{"formula": "stannite HgCu2GeS4", "xc": "perturbation theory (r2SCAN)", "electronic permittivity, as AMSET was given it": 10.5}
{"formula": "Al2Ca3P4", "sg": "C2/c", "xc": "perturbation theory (r2SCAN)", "electronic permittivity, as AMSET was given it": 7.7}
{"formula": "ZnCuAgSiTe4", "sg": "I-4", "xc": "perturbation theory (r2SCAN)", "electronic permittivity, as AMSET was given it": 10.7}
{"formula": "half-Heusler SnPdTi", "xc": "perturbation theory (r2SCAN)", "electronic permittivity, as AMSET was given it": 21.7}
{"formula": "AlGaHgSe4", "sg": "I-4", "xc": "perturbation theory (r2SCAN)", "electronic permittivity, as AMSET was given it": 7.1}
{"formula": "Al2InP3", "sg": "Cc", "xc": "perturbation theory (r2SCAN)", "electronic permittivity, as AMSET was given it": 8.0}
{"formula": "RbSbBrF3", "sg": "P-1", "xc": "perturbation theory (r2SCAN)", "electronic permittivity, as AMSET was given it": 2.9}
{"formula": "ordered AgGa0.5Al0.5S2", "sg": "I-4", "xc": "perturbation theory (r2SCAN)", "electronic permittivity, as AMSET was given it": 5.7}
{"formula": "ordered ZnSn0.5Ge0.5As2", "sg": "I-4", "xc": "perturbation theory (r2SCAN)", "electronic permittivity, as AMSET was given it": 13.8}
{"formula": "yttrium orthovanadate", "sg": "I4_1/amd", "case": "temperature: 900, bands: hse06, carriers: electrons, doping: 19", "xc": "perturbation theory (r2SCAN)", "electronic permittivity, as AMSET was given it": 4.0}
{"formula": "HgCu2SiTe2S2", "sg": "C2", "xc": "perturbation theory (r2SCAN)", "electronic permittivity, as AMSET was given it": 10.9}
{"formula": "Bi2Ba4O", "sg": "I4mm", "case": "temperature: 600, bands: hse06, carriers: holes, doping: 19", "xc": "perturbation theory (r2SCAN)", "electronic permittivity, as AMSET was given it": 8.8}
{"formula": "ordered InAs0.25P0.75", "sg": "Amm2", "xc": "perturbation theory (r2SCAN)", "electronic permittivity, as AMSET was given it": 10.4}
{"formula": "VCuO4", "sg": "Imma", "xc": "perturbation theory (r2SCAN+U)", "electronic permittivity, as AMSET was given it": 8.4}
{"formula": "potassium tetraselenoantimonate", "sg": "R3c", "xc": "perturbation theory (r2SCAN)", "electronic permittivity, as AMSET was given it": 4.4}
{"formula": "lanthanum diphosphide", "sg": "Cc", "xc": "perturbation theory (r2SCAN)", "electronic permittivity, as AMSET was given it": 13.5}
{"formula": "ZrAgKTe3", "sg": "P2_1/m", "xc": "perturbation theory (r2SCAN)", "electronic permittivity, as AMSET was given it": 9.8}
{"formula": "Sc4C3", "sg": "I-43d", "xc": "perturbation theory (r2SCAN)", "electronic permittivity, as AMSET was given it": 16.5}
{"formula": "strontium metavanadate", "sg": "Pbcn", "xc": "perturbation theory (r2SCAN)", "electronic permittivity, as AMSET was given it": 5.0}
{"formula": "PbCaSr", "sg": "Pnma", "xc": "perturbation theory (r2SCAN)", "electronic permittivity, as AMSET was given it": 14.6}
{"formula": "chalcopyrite CdGeP2", "sg": "I-42d", "case": "temperature: 300, bands: hse06, carriers: holes, doping: 19", "xc": "perturbation theory (r2SCAN)", "electronic permittivity, as AMSET was given it": 10.8}
{"formula": "SnCaCl4", "sg": "C2/m", "xc": "perturbation theory (r2SCAN)", "electronic permittivity, as AMSET was given it": 3.4}
{"formula": "BeCd3Te4", "sg": "P-43m", "xc": "perturbation theory (r2SCAN)", "electronic permittivity, as AMSET was given it": 7.4}
{"formula": "ordered SrSe0.25S0.75", "sg": "C2/m", "xc": "perturbation theory (r2SCAN)", "electronic permittivity, as AMSET was given it": 4.4}
{"formula": "InKTe2", "sg": "I4/mcm", "xc": "perturbation theory (r2SCAN)", "electronic permittivity, as AMSET was given it": 6.8}
{"formula": "Ag2MgSiSe3S", "sg": "Cm", "xc": "perturbation theory (r2SCAN)", "electronic permittivity, as AMSET was given it": 6.0}
{"formula": "Rb2Te3", "sg": "Pnma", "xc": "perturbation theory (r2SCAN)", "electronic permittivity, as AMSET was given it": 7.6}
{"formula": "Ca3BN3", "sg": "P4/mmm", "xc": "perturbation theory (r2SCAN)", "electronic permittivity, as AMSET was given it": 4.9}